Calculated properties

When AgCuCdGeSe<sub>2</sub>S<sub>2</sub> [C2] is calculated with vdW-DF2, the mixing enthalpy with respect to I-4 AgCuCdGeSe<sub>4</sub> and I-4 AgCuCdGeS<sub>4</sub> is 4.189 meV atom⁻¹.